| formula | space group | system | theory | computed smallest direct gap [eV] |
|---|---|---|---|---|
| ordered InTe₀.₅Se₀.₂₅S₀.₂₅ | #156 | +1.5% equibiaxial strain in (0001), other strain components zero | DFT (r2SCAN) | 0.458 |
| O₈STe₃Y₈ | #123 | - | HSE06@PBE | 2.531 |